At the r2SCAN+rVV10 level, a loss peak (mostly the antisymmetric Si-O stretch of O bonded to two Si) in the infrared difference spectrum (after less before, reacting groups only, field normal to the surface, 20 cm-1 line width) of the step O-H* + O-SiMe2(NMe2)* → (O)2SiMe2* + HNMe2 (earlier: SiMe2(NMe2)2 binds at O-H and loses NMe2 as HNMe2) on a-SiO2 with 4.1 surface OH sites per nm² (simulation cell of 1.5 nm²) (remark: not checked against measurements; one small patch, and a learned potential made the glass; the product may have lower forms) shows an infrared intensity lost (per cell, as that of one line of the same height) of 82 km/mol.